orthorhombic In5As2PSO2 (Pmm2, #25) was studied in DFT (LDA) (remark: doubtful: the cell and its end members may not have kept one structure), where its energy of mixing from In5As3SO2 and In5P3SO2 in the Pmm2 structure equals 2.131 meV/atom.